Simulation summary

We ran r2SCAN meta-GGA on C on the Ga site paired with S on the N site in gallium nitride and found that its binding energy of the complex ((C_Ga-S_N)²⁺ formed from C_Ga⁺ + S_N⁺, positive if bound) is 0.51 eV.

We ran r2SCAN meta-GGA on a dilute Ta solute in fluorite-type nickel disilicide (remark: it replaces Si) and found that its enthalpy of solution at saturation is 1.85 eV, its relaxation volume ΔV_rel is 7.9 Å³ per solute atom and its maximum binding energy between the solute and a neighbouring vacancy is -0.38 eV.

When the (001) facet of triclinic Al2Mn3Si3 [P-1] (a half layer of Si termination above Mn and Al) is calculated with r2SCAN meta-GGA, the electron work function is 4.16 eV.

We ran HSE06 hybrid DFT on the (001) surface of Ga2AlAsSe3 [Cm] (ending in half a plane of Ga over Se, from the bulk band edges) and found that its E_vac − E_VBM is 5.57 eV.

We ran r2SCAN meta-GGA on the (001) facet of orthorhombic NiScP [Pnma] (Ni termination above P) and found that its out-of-plane displacement of outer nickel atoms (positive away from the slab centre) is -0.32 Å.

We ran r²SCAN with HSE06 band edges on F on the O site in orthorhombic Sr2BaO3 [Immm] (defect at 2d (0.5, 0, 0.5), synthesis conditions under which it forms most readily) and found that its formation energy with the Fermi level at midgap is -0.95 eV.

When the (100) facet of anti-Th3P4-type La4Sb3 (a half layer of La termination above Sb and, on the other side, a half layer of La termination above 2 Sb) is calculated with r²SCAN+rVV10, the averaged surface energy E_surf is 1.01 J m-2 and the mean tensile surface stress τ (in-plane average) is 0.3 N/m.

We ran r2SCAN meta-GGA on a neutral Sc vacancy in ScGa3N4 [Cm] (Sc-rich) and found that its E_f is 9.43 eV.

When Co on the Zn site in zinc oxide is calculated with r²SCAN with HSE06 band edges (remark: further charges may be stable), the transition level ε(+/0) measured from the VBM is 1.44 eV and the donor ionization energy (+/0) is 1.09 eV.

When the (11-1) facet of monoclinic praseodymium scandium borate (O termination above 2 O, from the bulk band edges) is calculated with r2SCAN meta-GGA (remark: 4f levels left out), the E_vac − E_VBM is 7.01 eV.

We ran DD-RSH-CAM on O on the P site in β-zinc diphosphide (4e site (0.08, 0.74, 0.89)) and found that its 300 K emission peak width (FWHM) for capture of a VBM hole by the -1 charge state is 0.35 eV.

When a H interstitial defect in langasite-type SnGa5La3O14 is calculated with r²SCAN with HSE06 band edges (remark: By its imaginary polar vibration the perfect crystal would distort at 0 K, and these numbers are for the undistorted form), the transition level ε(+/-) measured from the VBM is 3.85 eV and the transition level ε(+/-) measured down from the CBM is 1.33 eV.

When an O-site vacancy in monoclinic Ta3BiO9 [P21/m] (2e site (0.09, 0.25, 0.98)) is calculated with DD-RSH-CAM (remark: further charges may be stable; By its imaginary polar vibration the perfect crystal would distort at 0 K, and these numbers are for the undistorted form), the transition level ε(2+/+) measured from the VBM is 4.84 eV and the transition level ε(2+/+) measured down from the CBM is 0.20 eV.

We ran r2SCAN meta-GGA on a neutral Ba-site vacancy in tetragonal GaSr2BaO4F [I4/mcm] (Ba-rich limit) and found that its E_f is 8.91 eV.

We ran r2SCAN meta-GGA on the (10-10) facet of eta-Zn2Mg [P63/mmc] (Mg2Zn termination above 2 Zn) and found that its out-of-plane displacement of outer magnesium atoms (positive away from the slab centre) is -0.01 Å and its out-of-plane displacement of outer zinc atoms (positive away from the slab centre) is 0.15 Å.

When C on the N site in orthorhombic Sr2PO3N [Pnma] is calculated with r²SCAN with HSE06 band edges, the emission bandwidth at 300 K for electron capture by a center of charge 0 is 0.68 eV.

We ran r2SCAN meta-GGA on the (100) facet of monoclinic Ag4Cu2Ba3 [C2/m] (a half layer of Ba termination above Ag) and found that its out-of-plane displacement of outer barium atoms (positive away from the slab centre) is -0.07 Å.

When the (10-10) facet of hexagonal Mo2K3Br9 [P63/m] (a half layer of KBr termination above Br, from the bulk band edges) is calculated with r²SCAN+U+rVV10, the E_vac − E_VBM is 6.16 eV.

We ran HSE06 hybrid DFT on B2S2O9 [C2] and found that its theoretical band gap of the monolayer is 9.27 eV.

We ran r²SCAN+U on the (01-12) facet of calcite-type iron borate (a half layer of BO termination above O) and found that its E_surf is 1.12 J m-2.

We ran HSE06 hybrid DFT on a Pd-site vacancy in orthorhombic PdBaS2 [Cmcm] and found that its transition level ε(0/2-) measured from the VBM is 0.91 eV and its transition level ε(0/2-) measured down from the CBM is 0.28 eV.

We ran r²SCAN+U on the (010) facet of monoclinic chromium metaphosphate [P21/c] (O termination above PO) and found that its E_surf is 0.50 J m-2.

When a H interstitial defect in trigonal Zn2MgN2 [P-3m1] is calculated with r²SCAN with HSE06 band edges, the transition level ε(+/0) measured from the VBM is 1.45 eV and the donor ionization energy (+/0) is 0.00 eV.

When Mg on the Li site in beta-lithium orthotantalate (8f site, fractional coordinates 0.04, 0.1, 0.13) is calculated with r²SCAN with HSE06 band edges (remark: further charges may be stable), the zero-phonon line for hole capture in charge state 0 is 4.85 eV, the Franck–Condon shift for hole capture at charge 0 is 1.43 eV, the average phonon energy ⟨ħω⟩ for hole trapping at a defect of charge 0 is 65 meV, the S (Huang–Rhys, lower bound) for h⁺ capture at q = 0 is 21.8, the ΔEb (classical, nonradiative hole capture, q = 0) is 2.05 eV and the emission maximum assuming radiative hole capture by a center of charge 0 is 3.42 eV.

We ran r²SCAN with HSE06 band edges on Ba on Rb's site in Rb2TbYO4 [P-3m1] (in the growth that favours it most) (remark: further charges may be stable) and found that its formation energy E_f of the defect with charge +1 for a Fermi level at the top of the valence band is -2.87 eV and its formation energy E_f of the defect with charge -1 for a Fermi level at the top of the valence band is 7.21 eV.

We ran r²SCAN with HSE06 band edges on Ni vacancy in half-Heusler ZrNiSn [F-43m] (in the growth that favours it most) and found that its formation energy E_f of the defect with charge 0 for a Fermi level at the top of the valence band is 1.03 eV.

We ran RPA+ on r²SCAN's orbitals on F migration by the vacancy mechanism in HfO2 (polar orthorhombic, on O's site, paired with a vacancy of O, charge +1) (remark: At the highest saddle the closed shell isn't the lowest electronic state; If the spin changes on the way, to 2 unpaired electrons, the barrier in r2SCAN could be as low as 2.42 eV; If the spin changes on the way, to 2 unpaired electrons, the barrier in HSE06 could be as low as 2.57 eV; In r2SCAN, in the smaller cell, this record's own spin lies at only 1.73 eV at the highest saddle of the path with 2 unpaired electrons; r2SCAN's gap at that k-point is only 0.37 eV in one structure, and the RPA is unsure at small gaps; this method missed its lab check) and found that its migration energy Em parallel to [0 0 1] is 2.69 eV.

When orthorhombic Mg5B3O9F [Pnma] is calculated with r2SCAN meta-GGA, the formation energy from the elements is -2.98 eV atom⁻¹.

When interstitial H in WO(P2O7) [C2/m] (in the growth that favours it most) is calculated with r²SCAN+rVV10 with HSE06 band edges (remark: further charges may be stable), the formation energy with the Fermi level at midgap is -0.34 eV.

We ran HSE06 hybrid DFT on the (11-1) facet of two-layer pseudowollastonite (calcium metasilicate) (Ca termination above O, SiO, O and Ca, from the bulk band edges) and found that its electron affinity is 1.35 eV.

When Ge on the B site in triclinic cadmium pyroborate [P-1] (crystallographic site 2i, (x, y, z) = (0.33, 0.33, 0.66)) is calculated with r²SCAN with HSE06 band edges, the 300 K emission peak width (FWHM) for capture of a VBM hole by the -1 charge state is 0.68 eV.

We ran r2SCAN meta-GGA on the (10-11) facet of hexagonal TaScN2 [P63/mmc] (a half layer of Sc termination above Ta) and found that its electron work function is 3.45 eV.